Simulation summary

With v2-sregTM, we obtain for BiCaBa2O6 [R-3] a density of states within about 0.4 eV of the Fermi energy of 0.847 states/eV per atom.
With GGA-PBEsol, we obtain for a neutral Ge vacancy (site 11 of 15) in Ge15C [P1] (32-atom cell) a density of states within about 0.4 eV of the Fermi energy of 0.205 states/eV per atom.
Calculations on As substituting for Te (site 1 of 2) in Pt4S3Se3Te2 [P1] (1 in 4) with r2SCAN+D3(BJ) yield a density of states within about 0.4 eV of the Fermi energy of 0.269 states/eV per atom.
With r²SCAN, we obtain for C substituting for N in Sc3N2 [P-3m1] (1 in 14) a density of states within about 0.4 eV of the Fermi energy of 0.339 states/eV per atom.
With optB88-vdW, we obtain for Ag substituting for Pt (next to 12 Pt) in MgPt7 [Fm-3m] (1 in 28) a density of states within about 0.4 eV of the Fermi energy of 1.005 states/eV per atom.
With r2SCAN+D3(BJ)+SOC, we obtain for Zr substituting for Y (20-fold site) in Y3Ag2Al7 [R-3m] (16.7% Zr) a density of states within about 0.4 eV of the Fermi energy of 0.326 states/eV per atom.
With r²SCAN, we obtain for Pt substituting for Si in FeB-type TiSi [Pnma] (1 in 16) a density of states within about 0.4 eV of the Fermi energy of 0.482 states/eV per atom.
Calculations on a neutral tantalum-site vacancy (site 1 of 2) in SnTa3 [P4/mmm] (calculated in a cell of 32 atoms) with mBEEF yield a density of states within about 0.4 eV of the Fermi energy of 0.714 states/eV per atom.